formula	space group	method	remark	highest zone-center phonon [cm-1]
LaRh$_2$B$_2$N	I4/mmm, #139	GGA-PBEsol	without LO-TO splitting	1159